DFT results

r2SCAN+rVV10 gives TcO3Cl (space group P21/c) a minimum technetium–oxygen bond distance d_min of 1.68 Å and a minimum technetium–chlorine bond distance d_min of 2.22 Å.
r²SCAN predicts that CrNi14Pt (space group No. 123) has an EFG tensor eigenvalue Vzz for Cr of -1.56 ×10²¹ V/m², an EFG asymmetry parameter η at the Cr site of 0.00, an abs(CQ) for Cr of 5.64 MHz and a highest ν_NQR(Cr) of 2.82 MHz.
r2SCAN+rVV10 gives CaSc2Po4 (space group No. 10) a volume of 33.4 Å^3/atom.
r²SCAN gives Sr3Ca3Au4 (space group Amm2) a spectral width of the indefinite-permittivity range of 0.00 eV and an average imaginary part of the interband relative permittivity (800–2500 nm) of 38.
r2SCAN shifted to the HSE06 gap gives ZnMnSeS (space group No. 160) an ordinary refractive index at 589 nm of 2.54 and a c-axis refractive index at 589 nm of 2.49.
r²SCAN predicts that Y3Fe7Co2 (space group No. 166) has a per-atom electron population of the occupied Y(4d) states of 2.3, a band center ε_4d − EF of occupied Y states of -2.04 eV, a per-atom electron population of the occupied Fe(3d) states of 6.7, a band center ε_3d − EF of occupied Fe states of -2.44 eV, a per-atom electron population of the occupied Co(3d) states of 7.8 and a band center ε_3d − EF of occupied Co states of -2.65 eV.
r2SCAN+rVV10 gives C6H14Mo2N2O8S4Zn (space group No. 4) a per-atom electron population of the occupied Mo(4d) states of 4.3, a Mo 4d-band center vs. VBM (occupied states) of -3.05 eV, a per-atom electron population of the occupied C(2p) states of 2.4, a C 2p-band center vs. VBM (occupied states) of -5.53 eV, a per-atom electron population of the occupied O(2p) states of 4.8 and an O 2p-band center vs. VBM (occupied states) of -3.95 eV.
r²SCAN gives ordered LaPt2Sb1.5As0.5 (space group No. 115) a volume-normalised absorption cross-section of a small spherical particle in water over 400–700 nm of 17 μm²/μm³ and a volume-normalised absorption cross-section of a small spherical particle in water over 700–1350 nm of 7.1 μm²/μm³.